DFT results

Compound & Symmetry & Case & Method & Formation energy [eV] \\
\hline
CuAu-ordered Ga2AsP & P-4m2 & neutral P vacancy, P-rich & r²SCAN & 4.0 \\
strontium cobalt tungstate & P-1 & neutral cobalt monovacancy, at the Co-rich extreme & r²SCAN+U & 3.8 \\